Simulation summary

[r2SCAN+rVV10] free-standing Hf0.5Zr0.5O2 slab (parent phase: non-polar orthorhombic Pbcn, orientation: (101), cation layers: 12), indices in the a, b, c = 4.9, 5.7, 5.2 Å setting, Hf/Zr alternating plane by plane, adsorbate-free (remark: this method missed its lab check): expansion (+) or contraction (−) of the 7–8 cation layer spacing relative to bulk (numbering starts at the face with the higher vacuum level) = -2.7 %, expansion (+) or contraction (−) of the 8–9 cation layer spacing relative to bulk (numbering starts at the face with the higher vacuum level) = 4.5 %, expansion (+) or contraction (−) of the 9–10 cation layer spacing relative to bulk (numbering starts at the face with the higher vacuum level) = -8.0 %, expansion (+) or contraction (−) of the 10–11 cation layer spacing relative to bulk (numbering starts at the face with the higher vacuum level) = 17.7 %, expansion (+) or contraction (−) of the 11–12 cation layer spacing relative to bulk (numbering starts at the face with the higher vacuum level) = -32.7 %
[r2SCAN+rVV10] free-standing (101) slab of polar orthorhombic (Pca21) ZrO2 with 8 cation layers, polarization axis c, -1.5% applied biaxial strain, adsorbate-free, faces identified by their as-cleaved polarity (remark: this method missed its lab check; the film left that phase as it relaxed, and what it became depends on the search): relaxation of the metal-layer spacing d_7,8 compared with the bulk crystal (first layer on the positive side of the polarization) = -14.8 %
[r2SCAN+rVV10] free-standing (101) slab of polar orthorhombic (Pca21) HfO2 with 8 cation layers, polarization axis c, -1.5% applied biaxial strain, adsorbate-free, faces identified by their as-cleaved polarity (remark: this method missed its lab check; the film left that phase as it relaxed, and what it became depends on the search): relaxation of the metal-layer spacing d_7,8 compared with the bulk crystal (first layer on the positive side of the polarization) = -9.2 %